{"formula": "PbNb2O6", "sg": "C2/m, monoclinic", "xc": "hybrid DFT (HSE06)", "calculated VBM–CBM gap [eV]": 3.86}
{"formula": "MgCdHgS3", "sg": "Imm2, orthorhombic", "xc": "DFT (PBEsol)", "remark": "doubtful", "mean electronic dielectric constant ε∞": 6.465, "directionally averaged long-wavelength refractive index": 2.543}